HoNiC2 in Amm2, (100) surface, no spin; r²SCAN; γ_surf: 1.9 J m-2
hexagonal titanium diboride, (0001) face; r²SCAN; γ_surf: 4.4 J m-2
Zr8N7 in Fm-3m, (100) face; r²SCAN; γ_surf: 1.6 J m-2
PtZn4 in Cm, (010) surface; r²SCAN; γ_surf: 1.1 J m-2